Calculated properties

Calculations on the Mg_Ag defect in AgAuGa₂Se₄ [I4̄] (1 out of 5) with HSE (remark: doubtful: it includes the strain energy of another functional's geometry) yield a substitution energy E_sub of -0.8 eV.

With r²SCAN+D3(BJ)-ATM, we obtain for a vanadium dopant on a hafnium site in ScHfZr₆ [Amm2] (1 out of 4) a substitution energy E_sub of 1.1 eV.

Calculations on the Sn_Zn defect in Y₄Ag₃Zn [P4/mmm] (1 out of 4) with SevenNet-l3i5 (machine-learned potential) yield a substitution energy E_sub of -0.8 eV.

Calculations on the W_Nb defect (site 3 of 3) in a sheet of Nb₃ReSe₈ (1 out of 9) with r²SCAN (remark: doubtful) yield a substitution energy E_sub of 1.4 eV.

Calculations on the Ta_Os defect in Li₂OsCl₆ [R3̄] (1 out of 4) with r²SCAN (remark: doubtful: it includes the strain energy of another functional's geometry) yield a substitution energy E_sub of -5.3 eV.

With r²SCAN+D3(BJ), we obtain for Bi substituting for Te (6-fold site) in K2Te3 [Pnma] (1 in 24) a substitution energy E_sub of 0.3 eV.

With MACE-MPA-0 (machine-learned potential), we obtain for the Lu_Nd defect in NdGa₆ [P4/nbm] (1 out of 4) a substitution energy E_sub of 0.6 eV.

Calculations on Ga substituting for Si in Ge5Si [P31m] (1 in 6) with rev-vdW-DF2 (remark: doubtful) yield a substitution energy E_sub of -0.1 eV.